aqueous-phase reaction between CH3C(O)OOH and SiHF(SiH3)2 forming CH3COOH and SiHF(SiH3)(OSiH3), undissociated solutes at 1 mol L⁻¹ in pure water, no explicit solvent molecules by ωB97M-V/SMD//B3LYP-D4 (remark: checked against only a few measurements) -> reaction free energy at 25 °C -530.9 kJ/mol, electronic reaction energy -539.5 kJ/mol
first transition state in the aqueous oxidation of the Si-Ge bond of SiH2F-GeH3 (a cluster model of SiGe) by H2O2, 3 further explicit waters, etchant at 1 mol/L, multistep oxidation; at this point: Si-O forms and 2 H transfers by B3LYP-D4/C-PCM -> Si(central)–Ge(leaving) bond length 2.413 Å, absolute value of the imaginary frequency 491 cm^-1, length of the forming Si–O bond 1.900 Å, bond angle between the attacking and departing groups 86 degrees
H-precovered 4H-SiC(000-1) surface with bilayer steps, bare only where the reaction needs open sites, reaction H2(g) + Cl* → H* + HCl(g) (exchange with a surface group; the two bonds swap partners) at a surface Si atom at a step's edge, H on an adjacent Si, 2.62 nm² surface cell by HSE06-D3(BJ)//r2SCAN+rVV10 (remark: not checked against measurements) -> E_ads before reaction (negative = bound) -0.06 eV, energy of reaction between isolated reactants and isolated products 0.99 eV, pre-desorption reaction energy, from separated reactants to adsorbed products 0.67 eV, desorption energy of the volatile product 0.33 eV
isolated Ir adatom at an Ta-alloyed A-type step edge on Ir(111) (Ta in alternate edge sites) by transition-state theory on r2SCAN+rVV10 (remark: this method missed its lab check on barriers; the added element's arrangement is assumed; the prefactor is assumed, and may be tenfold off) -> exchange-mediated step-descent rate per path, 25 °C 5700 s⁻¹, exchange-mediated step-descent rate per path, 100 °C 310000 s⁻¹, exchange-mediated step-descent rate per path, 250 °C 2.9e+07 s⁻¹, exchange-mediated step-descent rate per path, 400 °C 3.6e+08 s⁻¹